pre-reaction complex of the gas-phase ligand exchange WF₆ + Al(C₂H₅)₃ → W(C₂H₅)F₅ + Al(C₂H₅)₂F, singlet by ωB97M-V//ωB97X-D3(BJ) (remark: not checked against measurements) -> enthalpy at 298 K relative to the separated reactants -20.4 kJ/mol
encounter complex in the gas-phase protolytic reaction of NbBr₅ with CH₃OH yielding Nb(CH₃O)Br₄ and HBr, singlet by PBE0-D3(BJ)//ωB97X-D3(BJ) (remark: not checked against measurements) -> enthalpy at 298 K relative to the separated reactants -69.7 kJ/mol
product complex of the gas-phase reaction HfCp2Cl2 + SiF(OH)(OSiH3)2 → Hf(OSiF(OSiH3)2)CpCl2 + CpH, singlet; second reactant: a molecular model of a silanol beside a fluoride; surface modeled: silica by PBE0-D3(BJ)//ωB97X-D3(BJ) (remark: not checked against measurements) -> enthalpy at 298 K relative to the separated reactants -48.4 kJ/mol
reactant complex of the gas-phase ligand exchange Pt(acac)2 + BH3 → PtH(acac) + BH2OC(CH3)(CHC(CH3)(O)), singlet; acac: acetylacetonate by PBE0-D3(BJ)//ωB97X-D3(BJ) (remark: not checked against measurements) -> enthalpy at 298 K relative to the separated reactants -67.5 kJ/mol